Simulation summary

monoclinic yttrium scandium indium nitride YScIn2N4 [Cm] / GGA-PBEsol / CBM effective mass: 0.16 m₀
orthorhombic HfSnGe2O8 [Cmm2], biaxially strained by -2.4% in the (010) plane / LDA / CBM effective mass: 0.30 m₀
cubic cesium sodium lanthanum fluoride Cs2NaLaF6 [Fm-3m] / GGA-PBE / CBM effective mass: 0.48 m₀
trigonal cesium rubidium zirconium fluoride CsRbZrF6 [P-3m1], uniaxial strain ∥ [1-100]: +1.5%, transverse dimensions constant / GGA-PBE / CBM effective mass: 3.44 m₀
monoclinic scandium indium nitride Sc7InN8 [C2/m], biaxially strained by +1% in the (010) plane / r2SCAN+D3(BJ)-ATM (remark: doubtful) / CBM effective mass: 0.31 m₀
WMo3S8 [Imm2] / GFN1-xTB (tight binding) / CBM effective mass: 0.84 m₀
ScSbTe3, sheet / GGA-PBE / CBM effective mass: 0.28 m₀
CsSnClI2 [Pmmm] / LDA / CBM effective mass: 0.75 m₀
monoclinic In2Al8P5Sb5 [Cm], uniaxial strain ∥ [010]: +4.5%, transverse dimensions constant / PBE+D3 / CBM effective mass: 0.13 m₀
beta-NaFeO2-type zinc germanium dinitride, biaxially strained by +2.4% in the (010) plane / GLLB-SC / CBM effective mass: 0.17 m₀
Ga3PAsSb [Imm2], +1.2% uniaxial strain along [001] / PBE+D3 / CBM effective mass: 0.04 m₀
wurtzite aluminium nitride [P6_3mc], -3% uniaxial strain parallel to [11-20] / GGA-PBE / CBM effective mass: 0.30 m₀